Simulation summary

[r²SCAN] GaSn2Ge (I-42d): DOS at the Fermi level = 0.51 per eV per atom
[r²SCAN] Ba4Ge2O (P21/m): DOS at the Fermi level = 0.17 per eV per atom
[r²SCAN] Sr2MnInS5 (Cmc21): DOS at the Fermi level = 0.084 per eV per atom
[r²SCAN] ScHfPSe (R3m): DOS at the Fermi level = 0.20 per eV per atom
[r²SCAN] Ca3NiIn3Si2 (P-62m): DOS at the Fermi level = 0.27 per eV per atom
[r²SCAN] Hf3Fe8Sn (R3m): DOS at the Fermi level = 0.38 per eV per atom
[r²SCAN] Mg2Pd2InGa (Pmc21): DOS at the Fermi level = 0.33 per eV per atom
[r²SCAN] Ca2CoSi2 (C2/m): DOS at the Fermi level = 0.44 per eV per atom
[r²SCAN] Ti5In2C3 (R-3m): DOS at the Fermi level = 0.28 per eV per atom
[r2SCAN+rVV10] Sr5Pd2Bi5 (C2/m): DOS at the Fermi level = 0.25 per eV per atom
[r²SCAN] ErCo4B (P6/mmm): DOS at the Fermi level = 0.57 per eV per atom
[r²SCAN] BaLaAg4 (Pmmm): DOS at the Fermi level = 0.79 per eV per atom